Computed values

Formula	Space group	Method	Result	measured
Hf2ZrN4	Cmcm	Boltzmann equation in r2SCAN	share of the lattice thermal conductivity that is tunnelling between modes at 300 K by the Boltzmann equation in r2SCAN 3.78 %; ratio of the best direction's lattice thermal conductivity to the worst's at 300 K by the Boltzmann equation in r2SCAN 2.36; lattice thermal conductivity in its worst direction at 300 K by the Boltzmann equation in r2SCAN 8.42 W/(m K); mean width of the phonons, as a share of their frequency, at 300 K by the Boltzmann equation in r2SCAN 1.67 %; mean lattice thermal conductivity at 300 K by the Boltzmann equation in r2SCAN 12.74 W/(m K)	-
Cs3Al3OSe4S	P-1	Boltzmann equation in r2SCAN	share of the lattice thermal conductivity that is tunnelling between modes at 300 K by the Boltzmann equation in r2SCAN 32.00 %; ratio of the best direction's lattice thermal conductivity to the worst's at 300 K by the Boltzmann equation in r2SCAN 6.72; lattice thermal conductivity in its worst direction at 300 K by the Boltzmann equation in r2SCAN 0.19 W/(m K); mean width of the phonons, as a share of their frequency, at 300 K by the Boltzmann equation in r2SCAN 5.80 %; mean lattice thermal conductivity in r2SCAN at 300 K 0.55 W/(m K)	-
AgAuAs₂Te₂	P2₁	Boltzmann equation in r2SCAN+rVV10	share of the lattice thermal conductivity that is tunnelling between modes at 300 K by the Boltzmann equation in r2SCAN 6.60 %; mean width of the phonons, as a share of their frequency, at 300 K by the Boltzmann equation in r2SCAN 2.61 %	-
Al₁₁O₁₅N	P1	Boltzmann equation in r2SCAN	share of the lattice thermal conductivity that is tunnelling between modes at 300 K by the Boltzmann equation in r2SCAN 2.64 %; ratio of the best direction's lattice thermal conductivity to the worst's at 300 K by the Boltzmann equation in r2SCAN 1.16; lattice thermal conductivity in its worst direction at 300 K by the Boltzmann equation in r2SCAN 26.05 W/(m K); mean width of the phonons, as a share of their frequency, at 300 K by the Boltzmann equation in r2SCAN 0.72 %; mean lattice thermal conductivity at 300 K by the Boltzmann equation in r2SCAN 28.48 W/(m K); mean lattice thermal conductivity in r2SCAN at 300 K in grains of 20 nm 6.8 W/(m K)	-
15R-ZnS	R3m	Boltzmann equation in r2SCAN	share of the lattice thermal conductivity that is tunnelling between modes at 300 K by the Boltzmann equation in r2SCAN 1.27 %; ratio of the best direction's lattice thermal conductivity to the worst's at 300 K by the Boltzmann equation in r2SCAN 1.01; lattice thermal conductivity in its worst direction at 300 K by the Boltzmann equation in r2SCAN 32.51 W/(m K); mean width of the phonons, as a share of their frequency, at 300 K by the Boltzmann equation in r2SCAN 1.81 %; mean lattice thermal conductivity at 300 K by the Boltzmann equation in r2SCAN 32.60 W/(m K); mean lattice thermal conductivity in r2SCAN at 300 K in grains of 20 nm 4.1 W/(m K)	ZnS (F-43m): thermal conductivity = 27 W/(m K) (m-ZnS grade)
ordered Mg₀.₅Hg₀.₁₂₅Cd₀.₂₅Zn₀.₁₂₅Sb₂	P1	Boltzmann equation in r2SCAN+rVV10	share of the lattice thermal conductivity that is tunnelling between modes at 300 K by the Boltzmann equation in r2SCAN 35.19 %; ratio of the best direction's lattice thermal conductivity to the worst's at 300 K by the Boltzmann equation in r2SCAN 1.82; lattice thermal conductivity in its worst direction at 300 K by the Boltzmann equation in r2SCAN 0.31 W/(m K); mean width of the phonons, as a share of their frequency, at 300 K by the Boltzmann equation in r2SCAN 3.71 %; mean lattice thermal conductivity at 300 K by the Boltzmann equation in r2SCAN 0.41 W/(m K)	-
Cu2CdSiTeSe3	Cm	Boltzmann equation in r2SCAN	share of the lattice thermal conductivity that is tunnelling between modes at 300 K by the Boltzmann equation in r2SCAN 3.43 %; ratio of the best direction's lattice thermal conductivity to the worst's at 300 K by the Boltzmann equation in r2SCAN 1.18; lattice thermal conductivity in its worst direction at 300 K by the Boltzmann equation in r2SCAN 2.91 W/(m K); mean width of the phonons, as a share of their frequency, at 300 K by the Boltzmann equation in r2SCAN 3.34 %; mean lattice thermal conductivity at 300 K by the Boltzmann equation in r2SCAN 3.23 W/(m K)	-
Mg₂CdSeS₂	Cmc2₁	Boltzmann equation in r2SCAN+rVV10	share of the lattice thermal conductivity that is tunnelling between modes at 300 K by the Boltzmann equation in r2SCAN 2.21 %; ratio of the best direction's lattice thermal conductivity to the worst's at 300 K by the Boltzmann equation in r2SCAN 1.34; lattice thermal conductivity in r2SCAN with dispersion forces at 300 K in the worst direction 5.50 W/(m K); mean width of the phonons, as a share of their frequency, at 300 K by the Boltzmann equation in r2SCAN 1.21 %; mean lattice thermal conductivity at 300 K by the Boltzmann equation in r2SCAN 6.43 W/(m K)	-